DFT results

Q: What does r2SCAN give for ZrTi (P-6m2)?
A: The root-mean-square Fermi speed ⟨v_F²⟩^(1/2) is 3.64 10⁵ m/s, the ωp,a is 3.85 eV, the ωp,b is 3.85 eV and the ωp (E ∥ c) is 3.60 eV.

Q: What does r2SCAN+rVV10 give for Na4Zn2SnGeS8 (P1)?
A: The ρ is 3.10 g/cm³, the decomposition energy (negative if stable) is 42 meV per atom and the cohesive energy is 3.47 eV atom⁻¹.

Task: estimate the r2SCAN result for the (111) surface of BePO2N (Cc) (remark: may be polar).
Answer: surface energy 1.82 J/m2

Q: What does r2SCAN give for the (10-11) surface of Os2B (P63/mmc)?
A: The work function Φ is 5.26 eV.

Q: What does PBEsol give for the (112) surface of CaPdSi3 (I4mm)?
A: The surface energy is 1.05 J/m2.

Task: estimate the r2SCAN+rVV10 result for LaY3Rh3PtSbTe3 (Amm2).
Answer: decomposition energy (negative if stable) 46 meV per atom

Task: estimate the r2SCAN result for ErGaO3 (Pnma) (remark: 4f moments left out).
Answer: magnetic moment 0.00 μ_B/atom

Task: estimate the r2SCAN+U+rVV10 result for VF2 (P-3m1) (temperature: 300).
Answer: Γ_4ph/Γ_total of heat-carrying phonons at 300 K (r2SCAN+U, BTE) 11.1 % and r2SCAN+U BTE phonon MFP at 50% thermal conductivity accumulation at 300 K 23.8 nm

Task: estimate the r2SCAN result for PrPaNi2In (Cmmm).
Answer: bulk elastic modulus 96 GPa

Task: estimate the HSE06+D3 result for CuCdAuSiTe4 (I-4).
Answer: decomposition energy (negative if stable) 29 meV per atom

Task: estimate the HSE06 result for SnI2 (P42/mnm).
Answer: theoretical bandgap 1.59 eV
Experiment gives SnI2 (C2/m) a band gap of 2.4 eV.

Q: What does r2SCAN give for TlAgZn2As2S6 (I222)?
A: The formation energy per atom is -0.49 eV atom⁻¹.

Task: estimate the r2SCAN result for ScMo2B4P (P-6m2).
Answer: ρ 6.17 g/cm³, cohesive energy 6.11 eV atom⁻¹ and density of states at the Fermi level 0.304 per eV per atom

Task: estimate the r2SCAN+U+rVV10 result for CuNi3O4 (C2/m).
Answer: G-modulus 88 GPa and modulus of elasticity in tension 231 GPa

Task: estimate the r2SCAN result for LaC6 (P6/mmm).
Answer: ρ 4.45 g/cm³, cohesive energy 7.23 eV atom⁻¹ and density of states at the Fermi level 0.235 per eV per atom

Q: What does r2SCAN give for the (100) surface of ZnAl2O4 spinel (Fd-3m)?
A: The ionization potential (IP) is 6.10 eV.

Q: What does TASK give for La2HfTiO4N2 (Pc)?
A: The theoretical difference between the minimum direct gap and the fundamental gap with the TASK functional is 0.10 eV.

Task: estimate the r2SCAN result for TaNbC (P3m1).
Answer: G-modulus 129 GPa and modulus of elasticity in tension 330 GPa

Task: estimate the r2SCAN result for Li2Zr7S9 (P-6m2) (remark: the magnetic order is undecided).
Answer: magnetic moment 0.08 μ_B/atom

Q: What does r2SCAN give for Sc3GaC (Pm-3m)?
A: The bulk elastic modulus is 108 GPa.

Task: estimate the r2SCAN result for GeSi5 (I-4m2).
Answer: ε∞ (r2SCAN) 12.07

Task: estimate the r2SCAN+rVV10 result for Tl2SeO3 (P-3m1).
Answer: average volume per atom 20.3 Å³/atom

Task: estimate the r2SCAN result for full-Heusler Ru2ZrSn.
Answer: formation energy per atom -0.66 eV atom⁻¹

Task: estimate the r2SCAN+rVV10 result for Zr3W3Sb4Te10 (R3m).
Answer: ρ 8.83 g/cm³, decomposition energy (negative if stable) 160 meV per atom and cohesive energy 4.33 eV atom⁻¹